Calculations on K₂NiZn₆ [P321] with r2SCAN yield a density of 3.77 g/cm³, an energy above competing phases of 56 meV/atom, a cohesive energy of 1.76 eV/atom and a states at Fermi level of 0.42 per eV per atom.